Simulation summary

1. cubic RuAl (Pm-3m, no. 221), randomly distributed Sb_Al substitutional defects, 6.1 defects per 100 lattice sites, i.e. 12% of the Al sublattice: PBEsol shortest Sb–Sb distance 3.08 Å, d_min(Sb–Al) 2.98 Å, d_min(Sb–Ru) 2.57 Å, shortest Al–Al distance 2.86 Å, d_min(Al–Ru) 2.52 Å, shortest Ru–Ru distance 2.95 Å